First-principles data

transition-state theory on PBEsol with r2SCAN+rVV10's prefactor run on individual copper adatom on a two-monolayer pseudomorphic ruthenium film on Pt(111) (remark: not checked against measurements; the added element's arrangement is assumed) finished: hop frequency per pathway in the easiest direction at 25 °C = 1.1e+10 s⁻¹, hop frequency per pathway in the easiest direction at 100 °C = 3.3e+10 s⁻¹, hop frequency per pathway in the easiest direction at 250 °C = 1.1e+11 s⁻¹
transition-state theory on PBEsol run on a single Ta adatom on Cu(111) under 1.5% of biaxial tension (remark: not checked against measurements; the prefactor is assumed, and may be tenfold off; only a scale, as the barrier is under 3 kT) finished: hop frequency per pathway in the easiest direction at 25 °C = 7.9e+11 s⁻¹, hop frequency per pathway in the easiest direction at 100 °C = 1.5e+12 s⁻¹, hop frequency per pathway in the easiest direction at 250 °C = 3.4e+12 s⁻¹, hop frequency per pathway in the easiest direction at 400 °C = 5.6e+12 s⁻¹
transition-state theory on r2SCAN+rVV10 with PBEsol's prefactor run on single Ru adatom on Ta(110) with 0.25 ML Mn substituted into the top layer (remark: not checked against measurements; a lower route may have been missed; the clean slab's structure differs between functionals; the added element's arrangement is assumed) finished: hop frequency per pathway in the easiest direction at 25 °C = 0.0056 s⁻¹, hop frequency per pathway in the easiest direction at 100 °C = 5.1 s⁻¹, hop frequency per pathway in the easiest direction at 250 °C = 12000 s⁻¹, hop frequency per pathway in the easiest direction at 400 °C = 910000 s⁻¹
transition-state theory on PBEsol run on a single Mo adatom on Al(111) with In in a quarter of its top layer (remark: not checked against measurements; a lower route may have been missed; a lower site may have been missed; the adatom is metastable, as it's lower once it enters or rearranges the surface; functionals disagree on its spin; the added element's arrangement is assumed; the prefactor is assumed, and may be tenfold off) finished: hop frequency per pathway in the easiest direction at 25 °C = 15 s⁻¹, hop frequency per pathway in the easiest direction at 100 °C = 4100 s⁻¹, hop frequency per pathway in the easiest direction at 250 °C = 2.6e+06 s⁻¹, hop frequency per pathway in the easiest direction at 400 °C = 1e+08 s⁻¹
transition-state theory on rev-vdW-DF2 with r2SCAN+rVV10's prefactor run on a single Al adatom on monolayer WS2 under 1.5% of biaxial tension (remark: the same calculation in r2SCAN+rVV10 missed its lab check on barriers; the program warned about an electronic state) finished: hop frequency per pathway in the easiest direction at 25 °C = 6.1e+09 s⁻¹, hop frequency per pathway in the easiest direction at 100 °C = 2.5e+10 s⁻¹, hop frequency per pathway in the easiest direction at 250 °C = 1.2e+11 s⁻¹, hop frequency per pathway in the easiest direction at 400 °C = 3e+11 s⁻¹
transition-state theory on RPBE run on single chromium atom on the (100) face of iron (remark: the same calculation in r2SCAN+rVV10 missed its lab check on barriers; functionals disagree on its spin) finished: hop frequency per pathway in the easiest direction at 25 °C = 6e+06 s⁻¹, hop frequency per pathway in the easiest direction at 100 °C = 7.7e+07 s⁻¹, hop frequency per pathway in the easiest direction at 250 °C = 1.4e+09 s⁻¹, hop frequency per pathway in the easiest direction at 400 °C = 6.9e+09 s⁻¹
transition-state theory on HSE06//r2SCAN+rVV10 with r2SCAN+rVV10's prefactor run on Y adatom on bare MgO(100) (remark: the same calculation in r2SCAN+rVV10 missed its lab check on barriers) finished: hop frequency per pathway in the easiest direction at 25 °C = 0.30 s⁻¹, hop frequency per pathway in the easiest direction at 100 °C = 110 s⁻¹, hop frequency per pathway in the easiest direction at 250 °C = 89000 s⁻¹, hop frequency per pathway in the easiest direction at 400 °C = 3.7e+06 s⁻¹
transition-state theory on r2SCAN+rVV10 run on single zinc atom on the (111) face of iridium (remark: this method missed its lab check on barriers; only a scale, as the barrier is under 3 kT) finished: hop frequency per pathway in the easiest direction at 400 °C = 1.8e+11 s⁻¹
transition-state theory on r2SCAN+rVV10 with PBEsol's prefactor run on single antimony atom on the (111) face of palladium (remark: this method missed its lab check on barriers; the slab's magnetism may be an artefact; only a scale, as the barrier is under 3 kT) finished: hop frequency per pathway in the easiest direction at 400 °C = 2.1e+11 s⁻¹
transition-state theory on PBEsol with r2SCAN+rVV10's prefactor run on a single Mn adatom on monolayer WSe2 under 1.5% of biaxial tension (remark: the same calculation in r2SCAN+rVV10 missed its lab check on barriers; a closer site of lower spin may have been missed) finished: hop frequency per pathway in the easiest direction at 25 °C = 1.4e+08 s⁻¹, hop frequency per pathway in the easiest direction at 100 °C = 1.2e+09 s⁻¹, hop frequency per pathway in the easiest direction at 250 °C = 1.4e+10 s⁻¹, hop frequency per pathway in the easiest direction at 400 °C = 5.6e+10 s⁻¹
transition-state theory on r2SCAN+rVV10 run on single gold atom on the (0001) face of magnesium (remark: this method missed its lab check on barriers; only a scale, as the barrier is under 3 kT) finished: hop frequency per pathway in the easiest direction at 25 °C = 3.2e+11 s⁻¹, hop frequency per pathway in the easiest direction at 100 °C = 4.4e+11 s⁻¹, hop frequency per pathway in the easiest direction at 250 °C = 6.2e+11 s⁻¹, hop frequency per pathway in the easiest direction at 400 °C = 7.5e+11 s⁻¹
transition-state theory on rev-vdW-DF2 run on isolated Hf atom adsorbed on the basal plane of single-layer 1T-SnS2 (remark: the same calculation in r2SCAN+rVV10 missed its lab check on barriers; the prefactor is assumed, and may be tenfold off) finished: hop frequency per pathway in the easiest direction at 25 °C = 0.054 s⁻¹, hop frequency per pathway in the easiest direction at 100 °C = 45 s⁻¹, hop frequency per pathway in the easiest direction at 250 °C = 110000 s⁻¹, hop frequency per pathway in the easiest direction at 400 °C = 8.3e+06 s⁻¹
transition-state theory on r2SCAN+rVV10 run on single W adatom on bare WC(0001), ending in W (remark: this method missed its lab check on barriers) finished: hop frequency per pathway in the easiest direction at 25 °C = 8400 s⁻¹, hop frequency per pathway in the easiest direction at 100 °C = 400000 s⁻¹, hop frequency per pathway in the easiest direction at 250 °C = 3.3e+07 s⁻¹, hop frequency per pathway in the easiest direction at 400 °C = 3.8e+08 s⁻¹
transition-state theory on RPBE with r2SCAN+rVV10's prefactor run on single W adatom on a 2-ML pseudomorphic Ag film on W(110) (remark: not checked against measurements; a lower site may have been missed; the adatom is metastable, as it's lower once it enters or rearranges the surface; the added element's arrangement is assumed) finished: hop frequency per pathway in the easiest direction at 25 °C = 3.9e+08 s⁻¹, hop frequency per pathway in the easiest direction at 100 °C = 2.2e+09 s⁻¹, hop frequency per pathway in the easiest direction at 250 °C = 1.5e+10 s⁻¹, hop frequency per pathway in the easiest direction at 400 °C = 4.4e+10 s⁻¹
transition-state theory on RPBE run on single zirconium atom on the (0001) face of zinc (remark: the same calculation in r2SCAN+rVV10 missed its lab check on barriers; the prefactor is assumed, and may be tenfold off) finished: hop frequency per pathway in the easiest direction at 25 °C = 0.0068 s⁻¹, hop frequency per pathway in the easiest direction at 100 °C = 8.7 s⁻¹, hop frequency per pathway in the easiest direction at 250 °C = 32000 s⁻¹, hop frequency per pathway in the easiest direction at 400 °C = 3.3e+06 s⁻¹
transition-state theory on RPBE with r2SCAN+rVV10's prefactor run on single phosphorus atom on the (0001) face of osmium (remark: the same calculation in r2SCAN+rVV10 missed its lab check on barriers) finished: hop frequency per pathway in the easiest direction at 25 °C = 23000 s⁻¹, hop frequency per pathway in the easiest direction at 100 °C = 1.1e+06 s⁻¹, hop frequency per pathway in the easiest direction at 250 °C = 9.8e+07 s⁻¹, hop frequency per pathway in the easiest direction at 400 °C = 1.2e+09 s⁻¹